{"compound": "Nb8Al", "space_group": "Fmmm", "method": "r2SCAN meta-GGA", "remark": "without LO-TO splitting", "highest zone-center phonon frequency [cm-1]": 292}
{"compound": "MoHf₃C₂Si₂", "space_group": "No. 156", "method": "r2SCAN+rVV10", "density of states within about 0.2 eV of the Fermi level [states/eV per atom]": 0.314}
{"compound": "Al₂Cd₄AsPN₈", "space_group": "No. 6", "method": "PET-OMat-S (machine-learned potential)", "transverse speed of sound in a polycrystal [km/s]": 3.406, "elastic Debye temperature [K]": 482.9}
{"compound": "cotunnite HfO₂", "system": "-1% uniaxial strain along [010]", "method": "HSE06+BSE", "refractive index at 589 nm with excitons": 2.345, "experimental value": "unstrained HfO2 (phase not stated): refractive index 1.95 (infrared)"}